First-principles data

[HSE06 hybrid DFT] tin(II) oxalate (C2/c, monoclinic): theoretical direct gap E_g^dir = 3.84 eV, bandgap calculated with spin–orbit coupling (SOC) = 3.82 eV, theoretical min. direct gap (incl. SOC) = 3.83 eV
[HSE06 hybrid DFT] Ni2Mn3TiP6O24 (P1, triclinic): theoretical direct gap E_g^dir = 2.21 eV
[HSE06 hybrid DFT] cesium calcium phosphate (P21/m, monoclinic): theoretical direct gap E_g^dir = 6.66 eV, bandgap calculated with spin–orbit coupling (SOC) = 6.67 eV
[HSE06 hybrid DFT] Sn2TeSe6 (C2/m, monoclinic): theoretical direct gap E_g^dir = 1.37 eV, bandgap calculated with spin–orbit coupling (SOC) = 0.59 eV, theoretical min. direct gap (incl. SOC) = 1.29 eV
[HSE06 hybrid DFT] Sn2BaO3 (Cmcm, orthorhombic): theoretical direct gap E_g^dir = 1.53 eV, bandgap calculated with spin–orbit coupling (SOC) = 1.34 eV, theoretical min. direct gap (incl. SOC) = 1.53 eV
[HSE06 hybrid DFT] Th2AmO6 (P-3m1): theoretical direct gap E_g^dir = 2.42 eV
[HSE06 hybrid DFT] VIn2MgF6 (Fm-3m, cubic): theoretical direct gap E_g^dir = 2.61 eV
[HSE06 hybrid DFT] C6H6FeN3O2S (P-1, triclinic): theoretical direct gap E_g^dir = 2.41 eV, bandgap calculated with spin–orbit coupling (SOC) = 2.36 eV